Au2AgZn [No. 123]; PET-OMat-S (machine-learned potential); ΔH_f: -0.17 eV atom⁻¹
Rb2MgHF3 [Immm]; DFT-PBEsol; ΔH_f: -2.39 eV atom⁻¹
C54 titanium disilicide; DFT-PBEsol; ΔH_f: -0.67 eV atom⁻¹; vs experiment: formation enthalpy -42.9 kcal/mol (298 K)
Pd5Sn [No. 155]; rev-vdW-DF2; ΔH_f: -0.24 eV atom⁻¹
Zr2Ir2NiCuAl2 [No. 115]; revTPSS (remark: doubtful: it includes the strain energy of another functional's geometry); ΔH_f: -0.67 eV atom⁻¹
Sm6O6TeS2 [No. 162]; DFT-r2SCAN (remark: doubtful: it includes the strain energy of another functional's geometry); ΔH_f: -3.05 eV atom⁻¹
K8Au4P2BiSb [No. 44]; DFT-PBEsol; ΔH_f: -0.44 eV atom⁻¹
TaIr2Cu [No. 139]; r2SCAN+SOC (remark: doubtful: it includes the strain energy of another functional's geometry); ΔH_f: -0.49 eV atom⁻¹
PdNb2Se2S4 [No. 12]; rVV10; ΔH_f: -0.86 eV atom⁻¹
Zr6Co4AgAu [No. 139]; DFT (LDA); ΔH_f: -0.33 eV atom⁻¹
Ag2Ga2S3O [No. 5]; optPBE-vdW (remark: doubtful: it includes the strain energy of another functional's geometry); ΔH_f: -0.75 eV atom⁻¹
MnPt8 [No. 139]; PET-OMat-S (machine-learned potential); ΔH_f: -0.18 eV atom⁻¹
ZnCd3Ta2N6 [No. 12]; DFT-HSE06 (remark: doubtful: it includes the strain energy of another functional's geometry); ΔH_f: -0.20 eV atom⁻¹
TiVAl2 [No. 123]; DFT (LDA) (remark: doubtful: it includes the strain energy of another functional's geometry); ΔH_f: -0.30 eV atom⁻¹
Al2PBi [No. 122]; PET-MAD-S 1.6 (machine-learned potential); ΔH_f: -0.30 eV atom⁻¹
RbMnBr3 (rubidium manganese tribromide) [No. 194]; r2SCAN+rVV10 (remark: not the ground state); ΔH_f: -1.76 eV atom⁻¹
Ca3RhSn3 [C2/m]; DFT-r2SCAN; ΔH_f: -0.75 eV atom⁻¹
CsAuZnSe2 [No. 67]; rev-vdW-DF2; ΔH_f: -0.74 eV atom⁻¹
Li4Zn2SiGeS8 [No. 5]; DFT (LDA) (remark: doubtful: it includes the strain energy of another functional's geometry); ΔH_f: -1.05 eV atom⁻¹
Sr2Ca2Sn3PbTe8 [No. 12]; PET-OMAD-S (machine-learned potential); ΔH_f: -0.95 eV atom⁻¹
Mo12NiPtGa2 [Fm-3]; SevenNet-0 (machine-learned potential); ΔH_f: -0.21 eV atom⁻¹
MgAu6Zn5 [No. 71]; DFT-HSE06 (remark: doubtful: it includes the strain energy of another functional's geometry); ΔH_f: -0.31 eV atom⁻¹
Mg2NiCu [Fm-3m]; DFT-r2SCAN; ΔH_f: -0.08 eV atom⁻¹
Ta2Mo [P-3m1]; vdW-DF3-opt1 (remark: doubtful: it includes the strain energy of another functional's geometry); ΔH_f: -0.11 eV atom⁻¹